Calculated properties

* Li2BaSi [Pmmn], (100) surface, 9.3 Å film: PW91 (remark: doubtful: it includes the strain energy of another functional's geometry) surface energy 0.7 J/m²
* perovskite NaSbO3 [Pnma], (100) surface, 8.2 Å film: PET-OMat-S (machine-learned potential) surface energy 1.1 J/m²